Simulation summary

r2SCAN run on SrAg2GeS4 (I-42m) finished: energy of formation = -0.88 eV/atom
r2SCAN run on Cu2BN (P-3m1) finished: energy of formation = -0.63 eV/atom
HSE06 run on MgZnS2 (Pna21) finished: energy of formation = -1.27 eV/atom
r2SCAN run on half-Heusler HfIrSb finished: energy of formation = -1.04 eV/atom
HSE06 run on SiC (silicon carbide) (Pbca) finished: energy of formation = -0.18 eV/atom; vs observed: SiC (phase not stated): formation enthalpy -66.98 kJ/mol, or -0.3471 eV/atom (298 K)
r2SCAN run on Y3Ni2BeB6 (Cmmm) finished: energy of formation = -0.56 eV/atom
r2SCAN run on SrLa2C6 (P21/c) finished: energy of formation = -0.32 eV/atom
r2SCAN run on Li4Lu2HfPt9Be38 (Imm2) finished: energy of formation = -0.49 eV/atom
r²SCAN+U run on Lu3BiMo2O12 (P2/c) finished: energy of formation = -2.75 eV/atom
HSE06 run on KBaBiUO7 (Imma) finished: energy of formation = -2.36 eV/atom
r²SCAN+U run on BiCuO2 (C2/c) finished: energy of formation = -0.99 eV/atom
vdW-DF-cx run on In2Sn2Te3 (R-3m) finished: energy of formation = -0.24 eV/atom
r²SCANh run on Cs2CdZnAu2Te4 (C222) finished: energy of formation = -0.75 eV/atom
r²SCAN+rVV10 run on ClO3F (R3m) finished: energy of formation = -0.19 eV/atom
HSE06+D3 run on Be3BrCl5 (Pna21) finished: energy of formation = -1.50 eV/atom
r2SCAN run on Pb4NiS4 (P-43m) finished: energy of formation = -0.48 eV/atom
HSE06+D3 run on MgBeP2S6 (P-31c) finished: energy of formation = -0.69 eV/atom
r2SCAN run on Au3Hg (P-3m1) finished: energy of formation = 0.06 eV/atom; vs observed: Au3Hg (phase not stated): formation enthalpy -2.5 kJ/mol
r2SCAN run on LiMn10As4Te4 (P-42m) finished: energy of formation = -0.51 eV/atom
r2SCAN run on MgZrNi4 (F-43m) finished: energy of formation = -0.38 eV/atom
rev-vdW-DF2 run on CsBi(CO3)2 (P-1) finished: energy of formation = -1.61 eV/atom
r²SCAN+rVV10 run on CdGeAs2 (cadmium germanium arsenide) (Pna21) finished: energy of formation = -0.13 eV/atom; vs observed: CdGeAs2 (I-42d): formation enthalpy -64.8 kJ/mol
r²SCAN+rVV10 run on ScAlBr4Cl2 (C2) finished: energy of formation = -1.78 eV/atom
r2SCAN run on Mo2Si (Fddd) finished: energy of formation = -0.33 eV/atom
HSE06 run on ZnBe3Se4 (P-4m2) finished: energy of formation = -0.90 eV/atom
HSE06 run on a-type KCuF3 (I4/mcm) finished: energy of formation = -2.32 eV/atom
r2SCAN run on Tl2HfSi3O9 (P63/m) finished: energy of formation = -2.79 eV/atom
r2SCAN run on Ag3Ge2Si3P6 (I-43m) finished: energy of formation = -0.15 eV/atom
r2SCAN run on CdZnSiS4 (I-4) finished: energy of formation = -0.83 eV/atom
r²SCAN+rVV10 run on YIn2S4 (Imma) finished: energy of formation = -1.24 eV/atom
PBEsol run on K2LiAsO4 (P21/c) finished: energy of formation = -1.82 eV/atom
PBEsol run on Li2Ca6Sc4O11 (R-3m) finished: energy of formation = -2.84 eV/atom